Within CCSD(T)//ωB97X-D3(BJ), electron-attachment-induced SH loss from gas-phase Sn(SH)3 giving Sn(SH)2⁻ (remark: not checked against measurements) is found to have a thermochemical threshold at 0 K of 0.03 eV.

Within B2GP-PLYP-D3(BJ)//ωB97X-D3(BJ), the gas-phase dissociative electron attachment e⁻ + Ir(EtCp)(cod) → Ir(cod) + EtCp⁻ (cod: 1,5-cyclooctadiene) (remark: not checked against measurements) is found to have a thermochemical threshold at 0 K of 3.57 eV.

the GeCl2⁺ + Br + 2e⁻ channel in electron ionization of gaseous GeCl2Br was studied in CCSD(T)//ωB97X-D3(BJ) (remark: not checked against measurements), where its thermochemical threshold at 0 K equals 11.48 eV.

the gas-phase ion-pair formation e⁻ + ZnMe(iBu) → ZnMe⁻ + iBu⁺ (rearranged) + e⁻ was studied in r²SCAN-D4//ωB97X-D3(BJ) (remark: not checked against measurements), where its thermochemical threshold at 0 K equals 8.51 eV.

the gas-phase dissociative electron attachment e⁻ + GeMe3F → GeMe2F⁻ + CH3 was studied in B2GP-PLYP-D3(BJ)//ωB97X-D3(BJ) (remark: not checked against measurements), where its thermochemical threshold at 0 K equals 1.74 eV.

Within CCSD(T)//ωB97X-D3(BJ), the gas-phase dissociative ionization e⁻ + Hdmae → (CH3)2NCH2CH2⁺ (rearranged) + OH + 2 e⁻ (parent molecule: 2-dimethylaminoethanol) is found to have a thermochemical threshold at 0 K of 8.75 eV.

formation of the SiH3⁺ fragment ion via e⁻ + Al(SiH3) → Al + SiH3⁺ + 2e⁻ in the gas phase was studied in CCSD(T)//ωB97X-D3(BJ) (remark: not checked against measurements), where its thermochemical threshold at 0 K equals 10.52 eV.

Within ωB97M-V//ωB97X-D3(BJ), the gas-phase dissociative electron attachment e⁻ + SnHMe → SnH⁻ + CH3 (remark: not checked against measurements) is found to have a thermochemical threshold at 0 K of 1.22 eV.

Within B2GP-PLYP-D3(BJ)//ωB97X-D3(BJ), the CF2I⁺ + H + 2e⁻ channel in electron ionization of gaseous CHF2I (remark: this method's mean absolute error is over its lab check's limit) is found to have a thermochemical threshold at 0 K of 12.16 eV.

Within PBE0-D3(BJ)//ωB97X-D3(BJ), the dissociative attachment process e + SiBr3I → Br⁻ + SiBr2I in the gas phase (remark: not checked against measurements) is found to have a thermochemical threshold at 0 K of 0.36 eV.

Within ωB97M-V//ωB97X-D3(BJ), the gas-phase dissociative electron attachment e⁻ + MoO(Me-amd) → Mo(Me-amd) + O⁻ (Me-amd: N,N'-dimethylacetamidinato) (remark: not checked against measurements) is found to have a thermochemical threshold at 0 K of 5.60 eV.

the dissociative attachment process e + MgClBr → Cl⁻ + MgBr in the gas phase was studied in ωB97M-V//ωB97X-D3(BJ) (remark: not checked against measurements), where its thermochemical threshold at 0 K equals 1.19 eV.

the gas-phase ion-pair formation e⁻ + GaMe(nPr) → Ga(nPr)⁺ + CH3⁻ + e⁻ was studied in PBE0-D3(BJ)//ωB97X-D3(BJ) (remark: not checked against measurements), where its thermochemical threshold at 0 K equals 8.73 eV.

Within ωB97M-V//ωB97X-D3(BJ), the gas-phase dissociative ionization e⁻ + Si(NH3) → Si⁺ + NH3 + 2 e⁻ (remark: not checked against measurements) is found to have a thermochemical threshold at 0 K of 8.79 eV.

Within PBE0-D3(BJ)//ωB97X-D3(BJ), the gas-phase dissociative ionization e⁻ + c-C4F7 → c-C4F6⁺ + F + 2 e⁻ (parent molecule: heptafluorocyclobutyl radical) (remark: not checked against measurements) is found to have a thermochemical threshold at 0 K of 13.20 eV.

electron ionization of gaseous FeBr2(CO) with neutral loss of FeBr2 to leave CO⁺ and 2 free electrons was studied in B2GP-PLYP-D3(BJ)//ωB97X-D3(BJ) (remark: not checked against measurements), where its thermochemical threshold at 0 K equals 14.55 eV.